DFT results

Calculations on Sn2SiGeO8 (Pmma) with r2SCAN meta-GGA yield a conduction-band effective mass of 0.26 m₀.
With OFR2, we obtain for zinc-blende SiGe (+1% axial strain in the [001] direction) a conduction-band effective mass of 0.28 m₀.
With r2SCAN+D3(BJ), we obtain for As1 Cl1 Te1 (P3m1, trigonal) (remark: doubtful: two programs disagree under rev-vdW-DF2) a conduction-band effective mass of 0.21 m₀.
With AM05, we obtain for Mg3 Se4 Te2 Zn3 (P3m1, trigonal) (using the Mg₃Cd₃Se₄Te₂ cell parameters) a conduction-band effective mass of 0.12 m₀.
Calculations on Cd3 Se4 Zn1 (R3m, rhombohedral) with DFT-LDA yield a conduction-band effective mass of 0.06 m₀.
Calculations on Pb2SeTe (Cm) with LAK (remark: doubtful) yield a conduction-band effective mass of 0.25 m₀.
With DFT (PBEsol), we obtain for Al2 As1 Cu1 Se2 (I4̄m2, tetragonal) a conduction-band effective mass of 0.13 m₀.
With DFT (PBEsol), we obtain for Cs3 O4 Ta1 (Imm2, orthorhombic) a conduction-band effective mass of 0.49 m₀.
Calculations on Al2 S1 Se2 (Cc, monoclinic) (-0.5% axial strain in the [001] direction) with GLLB-SC yield a conduction-band effective mass of 0.28 m₀.
With TASK, we obtain for Ga2S2Te (I41md) (+1% uniaxial strain along [100], other dimensions held) (remark: doubtful) a conduction-band effective mass of 0.54 m₀.
With mBEEF, we obtain for Bi2 Cl1 S4 Y1 (C2/m, monoclinic) (P = 1.5 GPa) a conduction-band effective mass of 0.30 m₀.
With sX-LDA, we obtain for C₁₀H₈Br₂Cl₂N₂Pd (P1̄, triclinic) (P = 1 GPa) (remark: doubtful) a conduction-band effective mass of 4.85 m₀.